We ran r2SCAN meta-GGA on B4 Ni1 Y1 in I4/mmm, No. 139 and found that its formation energy is -0.63 eV/atom.

When Bi1 Cd1 Mn1 in P4/nmm, No. 129 is calculated with r2SCAN meta-GGA, the formation energy is 0.02 eV/atom.

We ran r2SCANh on In16 O32 V1 Zn7 in P-43m, No. 215 and found that its formation energy is -1.79 eV/atom.

We ran r2SCAN+rVV10 on Ge3 Na1 Te4 in Cmmm, No. 65 and found that its formation energy is -0.20 eV/atom.

When Hf3Ge in Pm-3m is calculated with r2SCAN meta-GGA, the formation energy is -0.27 eV/atom.

When Al3 Fe4 Si1 in Im-3m, No. 229 (NM calculation) is calculated with r2SCAN meta-GGA, the formation energy is -0.15 eV/atom.

We ran r2SCAN+rVV10 on Cs2SnAs2 in Ibam and found that its formation energy is -0.60 eV/atom.

When stannite Cu2ZnSiTe4 in I-42m, No. 121 is calculated with r2SCAN meta-GGA, the formation energy is -0.23 eV/atom.

When Sr2AgO3 in Immm is calculated with r2SCAN meta-GGA, the formation energy is -2.11 eV/atom.

We ran r2SCAN+rVV10 on tetragonal SrSnO3 in I4/mcm and found that its formation energy is -2.56 eV/atom.

We ran r2SCAN meta-GGA on Ba2 P2 S6 in P2_1/c, No. 14 and found that its formation energy is -1.39 eV/atom.

We ran r2SCAN+rVV10 on CuC6N4H6 in P2_1/c, No. 14 and found that its formation energy is 0.04 eV/atom.

We ran r2SCAN meta-GGA on Sr2Ta2O7 in Cmc21 and found that its formation energy is -3.33 eV/atom.

We ran r2SCAN+rVV10 on C1 Ge1 Mn2 in P6_3/mmc, No. 194 and found that its formation energy is -0.11 eV/atom.

When Li2ZnCl4 in Fd-3m is calculated with r2SCAN meta-GGA, the formation energy is -1.78 eV/atom.

We ran DFT (PBEsol) on Co2 Ge3 Sm3 in Cmcm, No. 63 and found that its formation energy is -0.71 eV/atom.